Relaxed structures from a DFT study of interstitial H near the interface of Al2SiO5 on GaN(0001)

They can include metastable forms and reference structures, such as a clean host or a free molecule. Learned potentials proposed many of the starting structures, and made any amorphous part.

A periodic cell (Al30Ga75H5N75O76Si15, net moment 1 μB), relaxed in r2SCAN:
276
Lattice="11.4785 0 0 -0.4415 11.47 0 0.5053 -0.5656 23.5528" pbc="T T T"
N 3.59 0.923 0.008
N 0.471 1.666 0.043
N 7.231 8.603 0.018
N 0.995 10.129 0.035
N 9.379 10.876 0.049
N 2.699 3.954 0.062
N 8.067 5.546 0.053
N 10.282 7.841 0.054
Ga 8.454 0.723 0.494
Ga 5.385 1.493 0.488
Ga 7.566 3.729 0.543
Ga 3.649 7.531 0.506
Ga 5.848 9.833 0.548
Ga 10.686 3 0.636
Ga 4.507 4.511 0.567
Ga 1.412 5.275 0.594
Ga 9.872 5.982 0.565
Ga 6.698 6.824 0.608
Ga 0.585 8.324 0.645
Ga 2.831 10.553 0.558
Ga 2.247 2.187 0.675
Ga 8.926 9.089 0.685
Ga -0.338 11.383 0.689
N 8.471 0.684 2.474
N 5.398 1.443 2.469
N 7.594 3.732 2.508
N 4.51 4.494 2.54
N 1.425 5.264 2.546
N 9.816 6.006 2.526
N 3.64 7.559 2.502
N 5.844 9.88 2.516
N 2.774 10.619 2.525
N 2.294 2.181 2.603
N 10.689 2.974 2.583
N 6.728 6.807 2.567
N 0.559 8.321 2.617
N 8.928 9.111 2.602
N -0.355 11.386 2.608
Ga 1.933 7.007 3.147
Ga 10.204 7.786 3.133
Ga 6.715 0.185 3.164
Ga 3.652 0.923 3.192
Ga 0.528 1.702 3.247
Ga 8.909 2.463 3.169
Ga 5.832 3.223 3.159
Ga 2.756 3.981 3.188
Ga 11.142 4.756 3.201
Ga 8.039 5.511 3.17
Ga 4.958 6.279 3.163
Ga 7.145 8.593 3.195
Ga 4.083 9.338 3.167
Ga 1.019 10.162 3.163
Ga 9.348 10.898 3.216
N 6.723 0.179 5.129
N 8.928 2.46 5.128
N 5.833 3.226 5.119
N 8.047 5.517 5.132
N 4.949 6.287 5.126
N 1.902 7.019 5.122
N 10.207 7.801 5.108
N 4.068 9.347 5.138
N 0.991 10.123 5.15
N 3.63 0.918 5.155
N 0.541 1.682 5.197
N 2.746 3.98 5.15
N 11.148 4.756 5.151
N 7.155 8.592 5.15
N 9.373 10.885 5.166
Ga 0.528 8.29 5.257
Ga 11.572 -0.096 5.848
Ga 8.485 0.689 5.794
Ga 5.394 1.451 5.779
Ga 2.315 2.201 5.817
Ga 10.689 2.97 5.789
Ga 7.597 3.73 5.766
Ga 4.514 4.506 5.772
Ga 1.433 5.25 5.8
Ga 9.812 6.013 5.776
Ga 6.713 6.796 5.765
Ga 3.657 7.568 5.797
Ga 8.914 9.108 5.792
Ga 5.829 9.867 5.789
Ga 2.761 10.612 5.833
H 0.816 8.702 7.094
N 8.508 0.69 7.747
N 5.39 1.469 7.729
N 10.701 2.991 7.742
N 7.609 3.74 7.722
N 4.508 4.518 7.728
N 1.444 5.289 7.749
N 9.846 6.056 7.719
N 6.714 6.803 7.718
N 3.651 7.569 7.746
N 8.941 9.103 7.747
N 5.826 9.873 7.746
N 11.581 -0.092 7.82
N 2.31 2.208 7.79
N 2.743 10.621 7.807
N 0.609 8.406 8.045
Ga 6.724 0.202 8.349
Ga 8.059 5.539 8.314
Ga 3.656 0.936 8.424
Ga 0.524 1.716 8.411
Ga 8.941 2.479 8.382
Ga 5.83 3.255 8.367
Ga 2.762 4.005 8.404
Ga 11.16 4.77 8.373
Ga 4.959 6.283 8.408
Ga 10.247 7.832 8.395
Ga 7.157 8.586 8.364
Ga 4.074 9.335 8.448
Ga 9.356 10.876 8.448
Ga 1.946 7.026 8.459
Ga 1.022 10.253 8.634
N 8.086 5.557 10.241
N 6.718 0.234 10.273
N 8.954 2.497 10.346
N 5.823 3.274 10.316
N 11.177 4.765 10.326
N 10.319 7.822 10.329
N 7.155 8.574 10.303
N 3.647 0.918 10.4
N 0.504 1.7 10.379
N 2.749 4.007 10.376
N 4.947 6.266 10.37
N 1.916 7.049 10.377
N 4.076 9.303 10.403
N 9.317 10.862 10.432
N 0.993 10.2 10.601
Ga 5.413 1.477 10.945
Ga 2.293 2.207 10.903
Ga 7.605 3.804 10.859
Ga 9.839 6.046 10.875
Ga 6.727 6.785 10.897
Ga 5.858 9.89 10.901
Ga 8.441 0.721 10.979
Ga 10.701 3.016 10.995
Ga 1.443 5.293 10.998
Ga 0.597 8.326 10.988
Ga 8.912 9.024 11.032
Ga 11.478 -0.042 11.11
Ga 4.509 4.512 11.057
Ga 3.663 7.527 11.153
Ga 2.848 10.605 11.175
H 8.996 8.649 12.511
O 6.046 10.356 12.607
O 7.574 3.849 12.709
O 9.797 5.691 12.722
O 6.844 6.423 12.686
O 8.348 1.103 12.849
O 5.455 1.828 12.807
O 2.235 2.101 12.767
O 0.983 8.169 12.797
O 11.081 0.396 12.947
O 11.101 3.173 12.906
O 4.163 4.174 12.929
O 1.194 5.458 12.896
O 3.591 7.082 12.932
O 3.353 10.425 12.93
Al 7.109 2.28 13.414
Al 0.618 1.8 13.541
Al 11.141 4.846 13.513
Al 8.191 5.444 13.521
Al 3.869 2.254 13.618
Al 2.156 6.679 13.814
Al 9.498 0.21 13.915
O 8.145 10.114 14.043
Si 6.455 10.096 14.106
Si 0.562 8.835 14.214
Al 6.348 7.06 14.289
O 1.338 10.228 14.448
Si 2.883 10.808 14.407
Si 4.279 4.781 14.461
O 10.5 8.893 14.488
O 8.125 7.049 14.632
O 5.942 8.668 14.636
O 3.464 0.908 14.664
O 8.761 4.489 14.892
O 5.566 5.611 14.859
Al 8.839 8.646 14.864
O 7.105 2.422 15.083
O 4.087 3.267 15.149
O 2.952 5.528 15.121
O 1.168 7.564 15.122
O 6.463 -0.26 15.161
O 0.793 1.754 15.214
O 11.197 5.264 15.287
O 9.73 0.783 15.493
O 3.552 10.289 15.869
Si 9.764 4.774 16.048
O 8.641 9.238 16.442
Al 0.098 6.77 16.455
Al 1.058 0.839 16.59
Si 6.666 2.455 16.577
Al 5.611 -0.356 16.658
O 5.299 1.538 16.845
Al 3.622 2.416 16.759
O 10.11 3.393 16.884
O 0.756 10.591 16.886
Al 9.49 1.403 17.035
O 1.773 3.53 16.99
Al 2.782 5.063 16.98
O 9.693 6.134 16.97
O 6.612 3.909 17.222
O 2.684 0.995 17.32
O 1.46 6.192 17.439
O 11.156 8.16 17.429
Al 2.655 10.658 17.415
O 7.762 1.611 17.52
Al 0.243 3.259 17.73
O 3.888 6.629 17.695
O 6.707 6.804 17.733
O 4.01 3.902 17.757
Si 8.143 9.715 17.845
O 6.528 10.138 17.755
O 11.31 1.407 17.9
Si 0.387 9.44 17.988
O 9.356 -0.264 18.248
Al 8.426 6.751 18.234
O 2.024 9.077 18.211
O 4.212 10.831 18.229
Si 5.317 6.913 18.523
Al 2.411 7.345 18.454
Al 5.565 4.091 18.595
O 8.429 8.459 18.843
O 11.321 4.107 19.202
Al 5.443 10.079 19.219
O 11.236 10.211 19.223
Al 10.742 0.164 19.26
O 8.816 5.312 19.268
O 4.955 8.317 19.283
Al 7.539 1.724 19.376
O 9.165 2.54 19.41
O 5.383 5.595 19.546
O 6.202 2.818 19.629
Si 9.742 4.086 19.66
O 7.085 0.08 19.956
O 2.062 6.969 20.055
O 10.677 0.906 20.91
O 5.352 10.027 21.08
O 1.745 -0.377 21.296
O 7.67 1.97 21.328
O 1.422 2.558 21.27
O 10.091 3.806 21.288
O 2.328 4.721 21.287
O 9.389 7.302 21.287
O 6.357 7.49 21.321
O 8.043 9.861 21.331
O 4.612 2.604 21.396
O 0.236 8.641 21.442
O 2.933 9.046 21.352
Si 6.242 2.929 21.5
Al 0.453 4.221 21.512
O 6.703 4.471 21.483
Al 5.675 5.868 21.491
O 0.269 6.013 21.453
Si 2.425 6.347 21.487
O 4.055 6.674 21.495
Al 4.613 8.433 21.5
Si 6.756 10.807 21.472
Al 9.433 2.134 21.552
Al 0.835 0.99 21.744
Al 7.929 8.14 21.668
Al 3.05 3.196 21.768
Si 10.874 7.309 21.844
Si 1.521 9.586 21.806
H 4.051 0.369 22.54
H 8.517 4.984 22.585
H 9.88 10.243 22.582
N 7.179 -0.341 23.244
N 9.463 1.928 23.435
N 6.313 2.687 23.403
N 2.314 6.515 23.36
N 11.692 4.153 23.472
N 5.48 5.708 23.509
N 4.636 8.732 23.47

A periodic cell (Al30Ga75H5N75O76Si15, charge +1), relaxed in HSE06:
276
Lattice="11.4785 0 0 -0.4415 11.47 0 0.5053 -0.5656 23.5528" pbc="T T T"
N 7.248 8.596 0.037
N 3.589 0.919 0.054
N 0.463 1.669 0.052
N 2.699 3.969 0.078
N 8.078 5.549 0.079
N 10.282 7.84 0.063
N 1.001 10.135 0.067
N 9.377 10.868 0.071
Ga 8.463 0.728 0.49
Ga 5.4 1.497 0.468
Ga 7.575 3.732 0.54
Ga 3.638 7.516 0.502
Ga 5.872 9.834 0.532
Ga 10.682 3.008 0.638
Ga 4.512 4.51 0.571
Ga 1.417 5.293 0.622
Ga 9.876 6 0.608
Ga 6.7 6.821 0.618
Ga 0.583 8.316 0.639
Ga 2.823 10.548 0.596
Ga 2.231 2.205 0.664
Ga 8.941 9.077 0.717
Ga -0.344 11.389 0.693
N 8.474 0.688 2.478
N 5.426 1.453 2.451
N 7.606 3.74 2.513
N 4.513 4.487 2.549
N 3.616 7.527 2.507
N 5.881 9.88 2.502
N 2.277 2.212 2.59
N 10.691 2.978 2.589
N 1.426 5.295 2.578
N 9.827 6.033 2.569
N 6.726 6.807 2.581
N 0.556 8.308 2.573
N 8.958 9.096 2.637
N 2.765 10.616 2.637
N -0.364 11.39 2.614
Ga 3.671 1.011 3.1
Ga 4.149 9.273 3.076
Ga 6.725 0.184 3.16
Ga 0.524 1.704 3.242
Ga 8.914 2.467 3.171
Ga 5.849 3.235 3.157
Ga 2.75 4.008 3.189
Ga 11.144 4.763 3.212
Ga 8.05 5.521 3.178
Ga 4.955 6.27 3.165
Ga 1.887 7.054 3.228
Ga 10.27 7.801 3.232
Ga 7.174 8.583 3.202
Ga 0.927 10.09 3.157
Ga 9.341 10.897 3.224
N 6.722 0.175 5.125
N 3.653 0.982 5.089
N 8.928 2.457 5.129
N 5.84 3.226 5.119
N 8.053 5.522 5.139
N 4.949 6.285 5.128
N 4.12 9.309 5.076
N 0.979 10.113 5.144
Ga 2.793 10.627 5.11
N 0.544 1.686 5.191
N 2.745 3.986 5.151
N 11.148 4.754 5.159
N 1.874 7.064 5.177
N 10.28 7.828 5.181
N 7.165 8.59 5.157
N 9.376 10.886 5.173
Ga 11.579 -0.088 5.84
Ga 8.489 0.686 5.793
Ga 5.411 1.455 5.777
Ga 2.305 2.213 5.81
Ga 10.688 2.973 5.788
Ga 7.604 3.734 5.765
Ga 4.514 4.503 5.77
Ga 1.433 5.267 5.796
Ga 9.821 6.031 5.777
Ga 6.713 6.793 5.766
Ga 3.645 7.551 5.797
Ga 0.564 8.333 5.837
Ga 8.932 9.094 5.799
Ga 5.846 9.863 5.79
H 2.544 10.48 7.067
N 8.486 0.68 7.741
N 5.368 1.448 7.722
N 10.696 2.965 7.737
N 7.597 3.723 7.717
N 4.499 4.5 7.722
N 1.433 5.272 7.742
N 9.828 6.028 7.718
N 6.7 6.79 7.717
N 3.641 7.559 7.742
N 5.811 9.858 7.742
N 11.566 -0.109 7.805
N 2.303 2.192 7.776
N 0.564 8.361 7.791
N 8.928 9.088 7.752
N 2.716 10.589 8.054
Ga 8.047 5.524 8.307
Ga 6.708 0.187 8.353
Ga 0.518 1.689 8.407
Ga 8.932 2.467 8.378
Ga 5.821 3.241 8.366
Ga 2.748 4.002 8.397
Ga 11.149 4.75 8.361
Ga 4.944 6.264 8.403
Ga 1.883 7.051 8.404
Ga 10.265 7.809 8.37
Ga 7.154 8.57 8.364
Ga 9.334 10.864 8.432
Ga 3.643 0.96 8.459
Ga 4.105 9.274 8.494
Ga 0.9 10.107 8.596
N 8.067 5.537 10.23
N 6.7 0.217 10.271
N 8.943 2.483 10.335
N 5.808 3.253 10.31
N 11.162 4.745 10.307
N 1.889 7.047 10.334
N 10.302 7.801 10.306
N 7.136 8.56 10.302
N 3.632 0.912 10.412
N 0.498 1.681 10.366
N 2.733 3.995 10.362
N 4.933 6.245 10.359
N 4.074 9.278 10.425
N 9.3 10.855 10.407
N 0.948 10.154 10.564
Ga 2.276 2.202 10.911
Ga 7.592 3.786 10.858
Ga 9.822 6.025 10.854
Ga 6.714 6.766 10.89
Ga 5.849 9.875 10.924
Ga 8.428 0.711 10.97
Ga 5.402 1.46 10.961
Ga 10.693 3 10.986
Ga 1.424 5.288 10.971
Ga 0.568 8.293 10.99
Ga 8.904 9.011 11.003
Ga 11.462 -0.061 11.088
Ga 4.493 4.494 11.052
Ga 3.635 7.498 11.135
Ga 2.81 10.58 11.147
H 9.022 8.663 12.489
O 6.02 10.365 12.621
O 7.567 3.828 12.704
O 9.787 5.669 12.696
O 6.845 6.404 12.673
O 8.339 1.087 12.834
O 5.451 1.821 12.811
O 2.221 2.09 12.764
O 0.97 8.152 12.788
O 11.072 0.383 12.92
O 11.095 3.156 12.886
O 4.148 4.151 12.919
O 1.171 5.443 12.866
O 3.558 7.042 12.902
O 3.301 10.434 12.904
Al 7.108 2.265 13.424
Al 0.604 1.784 13.536
Al 11.123 4.829 13.5
Al 8.191 5.428 13.508
Al 3.858 2.238 13.617
Al 2.138 6.644 13.801
Al 9.49 0.189 13.897
O 8.142 10.09 14.02
Si 6.457 10.077 14.106
Si 0.553 8.806 14.21
Al 6.351 7.038 14.277
Si 4.27 4.762 14.448
Si 2.865 10.793 14.396
O 10.492 8.866 14.476
O 1.333 10.191 14.457
O 8.123 7.03 14.614
O 5.943 8.645 14.61
O 3.446 0.892 14.653
O 5.556 5.596 14.832
O 8.782 4.477 14.869
Al 8.833 8.626 14.854
O 7.117 2.405 15.094
O 4.089 3.25 15.141
O 2.946 5.504 15.109
O 1.158 7.531 15.103
O 6.484 -0.29 15.175
O 0.776 1.728 15.205
O 11.2 5.248 15.275
O 9.715 0.765 15.468
O 3.556 10.284 15.851
Si 9.773 4.761 16.036
O 8.617 9.219 16.425
Al 0.101 6.755 16.452
Al 1.081 0.842 16.589
Si 6.681 2.44 16.587
Al 5.614 -0.372 16.656
O 5.317 1.522 16.847
Al 3.642 2.405 16.757
O 10.107 3.381 16.872
O 0.778 10.595 16.893
Al 9.496 1.362 17.016
O 1.771 3.51 16.983
Al 2.776 5.041 16.973
O 9.7 6.118 16.959
O 6.607 3.889 17.233
O 2.704 0.989 17.315
O 1.467 6.18 17.435
O 11.173 8.16 17.409
Al 2.663 10.646 17.399
O 7.785 1.616 17.54
Al 11.713 3.247 17.711
O 3.895 6.618 17.707
O 4.01 3.89 17.753
O 6.709 6.78 17.761
Si 8.148 9.696 17.836
O 6.537 10.127 17.771
O 11.306 1.394 17.887
Si 0.404 9.433 17.979
O 9.373 -0.286 18.23
Al 8.434 6.737 18.232
O 2.034 9.062 18.198
O 4.22 10.806 18.218
Si 5.317 6.899 18.541
Al 2.415 7.33 18.452
Al 5.56 4.084 18.6
O 8.447 8.443 18.829
Al 10.753 0.149 19.248
O 11.323 4.096 19.178
Al 5.447 10.061 19.22
O 11.256 10.202 19.217
O 8.838 5.313 19.272
O 4.965 8.302 19.305
Al 7.54 1.728 19.392
O 9.164 2.545 19.47
O 6.2 2.818 19.648
O 5.372 5.582 19.564
Si 9.764 4.091 19.666
O 7.101 0.077 19.97
O 2.079 6.982 20.061
O 10.688 0.902 20.899
O 5.359 10.022 21.086
O 1.752 -0.373 21.328
O 7.662 1.968 21.348
O 1.425 2.569 21.308
O 10.125 3.82 21.296
O 2.329 4.726 21.3
O 9.403 7.301 21.299
O 8.045 9.845 21.348
O 4.614 2.615 21.421
O 6.355 7.489 21.358
O 2.94 9.051 21.395
Al 9.436 2.146 21.523
Si 6.245 2.935 21.504
O 6.703 4.476 21.502
Al 5.67 5.867 21.503
O 0.306 6.03 21.478
Si 2.413 6.353 21.494
O 4.051 6.677 21.522
Al 4.617 8.43 21.513
O 0.245 8.649 21.479
Si 6.765 10.797 21.471
Al 0.466 4.231 21.561
Al 0.831 0.995 21.747
Al 7.938 8.128 21.686
Al 3.055 3.211 21.782
Si 1.529 9.592 21.833
Si 10.883 7.314 21.86
H 4.034 0.334 22.588
H 8.544 4.995 22.613
H 9.875 10.223 22.607
N 7.187 -0.346 23.246
N 9.467 1.932 23.426
N 6.32 2.692 23.414
N 2.315 6.516 23.367
N 11.694 4.17 23.512
N 5.483 5.706 23.529
N 4.636 8.737 23.518

A periodic cell (Al30Ga75H5N75O76Si15, charge +1), relaxed in HSE06:
276
Lattice="11.4785 0 0 -0.4415 11.47 0 0.5053 -0.5656 23.5528" pbc="T T T"
N 3.585 0.92 0.027
N 7.226 8.596 0.041
N 0.467 1.664 0.059
N 2.696 3.95 0.082
N 8.063 5.541 0.069
N 10.282 7.839 0.083
N 0.991 10.125 0.063
N 9.374 10.872 0.066
Ga 8.451 0.723 0.492
Ga 5.381 1.489 0.493
Ga 7.564 3.723 0.541
Ga 3.646 7.53 0.505
Ga 10.68 2.997 0.637
Ga 4.506 4.505 0.574
Ga 1.412 5.274 0.601
Ga 9.865 5.98 0.578
Ga 6.692 6.817 0.617
Ga 5.846 9.83 0.552
Ga 2.827 10.552 0.568
Ga 2.242 2.184 0.685
Ga 0.583 8.322 0.665
Ga 8.92 9.087 0.695
Ga -0.344 11.384 0.698
N 8.467 0.682 2.48
N 5.395 1.439 2.479
N 7.591 3.727 2.513
N 9.811 6.003 2.54
N 3.639 7.558 2.511
N 5.84 9.878 2.525
N 2.77 10.618 2.54
N 2.29 2.177 2.614
N 10.685 2.971 2.589
N 4.507 4.49 2.551
N 1.423 5.261 2.558
N 6.725 6.803 2.579
N 0.555 8.319 2.65
N 8.922 9.11 2.614
N -0.359 11.385 2.62
Ga 1.937 6.999 3.15
Ga 10.189 7.782 3.135
Ga 6.713 0.182 3.166
Ga 3.651 0.923 3.195
Ga 0.524 1.702 3.248
Ga 8.906 2.46 3.169
Ga 5.83 3.22 3.159
Ga 2.754 3.976 3.189
Ga 11.139 4.753 3.201
Ga 8.032 5.505 3.172
Ga 4.955 6.276 3.163
Ga 7.138 8.59 3.195
Ga 4.081 9.335 3.169
Ga 1.017 10.169 3.167
Ga 9.343 10.898 3.218
N 6.72 0.178 5.131
N 8.924 2.458 5.128
N 5.83 3.224 5.121
N 8.043 5.515 5.134
N 4.944 6.286 5.127
N 1.897 7.02 5.127
N 10.205 7.801 5.113
N 4.064 9.346 5.14
N 3.626 0.916 5.159
N 0.539 1.681 5.198
N 2.742 3.979 5.152
N 11.145 4.754 5.151
Ga 0.524 8.285 5.203
N 7.15 8.591 5.152
N 0.986 10.115 5.16
N 9.369 10.885 5.168
Ga 11.567 -0.096 5.844
Ga 8.481 0.689 5.793
Ga 5.392 1.45 5.778
Ga 2.312 2.201 5.815
Ga 10.685 2.968 5.785
Ga 7.594 3.727 5.764
Ga 4.511 4.504 5.77
Ga 1.43 5.248 5.796
Ga 9.808 6.009 5.771
Ga 6.708 6.795 5.762
Ga 3.655 7.567 5.795
Ga 8.908 9.107 5.788
Ga 5.826 9.866 5.787
Ga 2.759 10.61 5.832
H 0.817 8.729 7.07
N 8.504 0.691 7.742
N 5.389 1.467 7.725
N 10.699 2.989 7.735
N 7.607 3.738 7.716
N 4.506 4.516 7.723
N 1.442 5.288 7.741
N 9.843 6.055 7.709
N 6.711 6.801 7.712
N 3.649 7.569 7.74
N 8.937 9.103 7.738
N 5.824 9.873 7.741
N 11.579 -0.092 7.811
N 2.308 2.208 7.784
N 2.74 10.621 7.801
N 0.606 8.409 8.005
Ga 6.721 0.201 8.347
Ga 8.057 5.537 8.306
Ga 3.655 0.937 8.418
Ga 0.522 1.717 8.402
Ga 8.938 2.48 8.378
Ga 5.828 3.255 8.364
Ga 2.76 4.006 8.399
Ga 11.157 4.769 8.364
Ga 4.957 6.282 8.402
Ga 1.938 7.03 8.441
Ga 10.247 7.832 8.377
Ga 7.153 8.585 8.358
Ga 4.073 9.334 8.442
Ga 9.353 10.878 8.436
Ga 1.017 10.249 8.62
N 8.084 5.554 10.228
N 6.715 0.234 10.267
N 8.954 2.498 10.336
N 5.821 3.275 10.309
N 11.175 4.765 10.309
N 10.317 7.822 10.304
N 7.15 8.574 10.293
N 3.646 0.922 10.387
N 0.506 1.703 10.362
N 2.744 4.01 10.364
N 4.945 6.264 10.359
N 1.906 7.052 10.354
N 4.072 9.304 10.392
N 9.316 10.867 10.411
N 0.988 10.202 10.574
Ga 5.413 1.479 10.943
Ga 2.292 2.21 10.896
Ga 7.605 3.803 10.858
Ga 9.837 6.046 10.86
Ga 6.728 6.782 10.888
Ga 5.854 9.89 10.899
Ga 8.439 0.724 10.97
Ga 10.703 3.018 10.986
Ga 1.436 5.297 10.987
Ga 0.59 8.328 10.973
Ga 8.912 9.027 11.008
Ga 11.476 -0.037 11.091
Ga 4.505 4.512 11.052
Ga 3.651 7.524 11.134
Ga 2.842 10.608 11.16
H 9.025 8.664 12.491
O 6.041 10.351 12.604
O 7.579 3.839 12.703
O 9.799 5.682 12.698
O 6.858 6.415 12.671
O 8.348 1.097 12.834
O 5.46 1.831 12.8
O 2.237 2.093 12.754
O 0.969 8.18 12.771
O 11.082 0.399 12.922
O 11.112 3.172 12.886
O 4.159 4.166 12.918
O 1.182 5.457 12.877
O 3.571 7.069 12.903
O 3.333 10.445 12.913
Al 7.116 2.275 13.42
Al 0.62 1.797 13.533
Al 11.133 4.842 13.508
Al 8.203 5.438 13.511
Al 3.87 2.246 13.61
Al 2.159 6.654 13.806
Al 9.499 0.202 13.9
O 8.154 10.102 14.019
Si 6.467 10.083 14.096
Si 0.563 8.822 14.199
Al 6.362 7.048 14.274
Si 2.88 10.806 14.399
Si 4.285 4.77 14.45
O 10.504 8.88 14.478
O 1.347 10.205 14.45
O 8.135 7.039 14.614
O 5.956 8.653 14.611
O 3.459 0.905 14.656
O 5.571 5.604 14.83
O 8.8 4.484 14.869
Al 8.844 8.637 14.853
O 7.127 2.413 15.09
O 4.102 3.257 15.137
O 2.961 5.513 15.11
O 1.171 7.546 15.091
O 6.486 -0.284 15.162
O 0.793 1.739 15.202
O 11.208 5.267 15.279
O 9.728 0.777 15.472
O 3.565 10.293 15.853
Si 9.781 4.774 16.043
Al 0.113 6.771 16.442
O 8.625 9.23 16.424
Al 1.091 0.861 16.593
Si 6.693 2.444 16.585
Al 5.627 -0.373 16.652
Al 3.666 2.402 16.747
O 5.331 1.523 16.842
O 10.116 3.4 16.888
O 0.789 10.611 16.894
Al 9.504 1.36 17.025
O 1.763 3.527 16.994
Al 2.778 5.045 16.976
O 9.701 6.131 16.962
O 6.615 3.892 17.235
O 2.716 1.002 17.315
O 1.471 6.193 17.429
O 11.179 8.176 17.394
Al 2.671 10.656 17.4
O 7.793 1.617 17.54
Al 11.714 3.261 17.733
O 4.016 3.889 17.744
O 3.896 6.617 17.709
O 6.71 6.784 17.764
Si 8.154 9.7 17.837
O 6.543 10.13 17.769
O 11.311 1.404 17.893
Si 0.412 9.444 17.973
O 9.379 -0.28 18.233
Al 8.436 6.74 18.232
O 2.04 9.069 18.197
O 4.228 10.812 18.216
Si 5.318 6.898 18.543
Al 2.418 7.336 18.454
Al 5.563 4.081 18.6
O 8.453 8.447 18.828
O 11.327 4.096 19.213
Al 5.45 10.063 19.22
O 11.261 10.207 19.213
Al 10.758 0.153 19.254
O 8.839 5.315 19.274
O 4.961 8.304 19.301
Al 7.539 1.724 19.394
O 9.163 2.544 19.47
O 6.199 2.813 19.646
O 5.371 5.579 19.563
Si 9.756 4.09 19.676
O 7.101 0.073 19.974
O 2.068 6.967 20.057
O 10.686 0.901 20.905
O 5.349 10.022 21.082
O 1.744 -0.381 21.33
O 1.423 2.56 21.301
O 10.107 3.82 21.306
O 2.322 4.722 21.315
O 9.393 7.294 21.324
O 6.348 7.48 21.348
O 7.658 1.966 21.35
O 4.608 2.61 21.416
O 2.924 9.034 21.387
O 8.033 9.84 21.356
Al 9.431 2.141 21.531
Si 6.237 2.927 21.508
Al 0.459 4.223 21.541
O 6.691 4.469 21.506
Al 5.659 5.861 21.504
O 0.303 6.03 21.49
Si 2.402 6.352 21.498
O 4.04 6.67 21.521
Al 4.609 8.426 21.508
O 0.228 8.646 21.475
Si 6.754 10.793 21.48
Al 7.923 8.124 21.691
Al 0.832 0.99 21.755
Al 3.05 3.2 21.787
Si 1.517 9.583 21.833
Si 10.878 7.312 21.872
H 4.043 0.366 22.561
H 8.513 4.981 22.604
H 9.877 10.237 22.602
N 7.175 -0.349 23.257
N 9.461 1.926 23.431
N 6.31 2.681 23.42
N 2.311 6.515 23.387
N 11.688 4.156 23.497
N 5.475 5.703 23.53
N 4.633 8.734 23.487
